Computed values

Q: What does evGW0@r2SCAN give for MgCu2GeSe4 (space group I-42m, no. 121) (-1.5% [001] uniaxial strain)?
A: The computed minimum direct band gap is 0.972 eV.

Q: What does PBEsol give for SrPdF6 (space group Fm-3m) (on the lattice of CaPdF6)?
A: The computed minimum direct band gap is 2.286 eV.